First-principles data

[RPBE ΔSCF on r2SCAN+rVV10 geometries] Pd(111) (clean surface), surface Pd atom (bonded to 9 Pd, and to Si of the adsorbate; 0.1 Å above the adsorbate-free surface's top heavy atom; one of 3 alike) beside reacted SiCl4 (split into Cl3Si (on Pd) and Cl (on Pd)), surface coverage 0.95 nm⁻² (remark: its lab check passed, but had no case like this; other products may be lower): Pd 3d5/2 binding energy (referenced to the Fermi level, calibrated to one measured line) = 335.31 eV, EB(Pd 3d5/2) − EB(substrate Pd 3d5/2) = 0.22 eV